We ran RPBE on N at the [1-10] Σ19 (116) symmetric tilt grain boundary in bcc W (one solute per 0.62 nm² of boundary area) (remark: the same calculation in r2SCAN missed its lab check) and found that its segregation energy at the most stable site, relative to an interstitial site in bulk W (negative = favorable segregation) is -2.57 eV.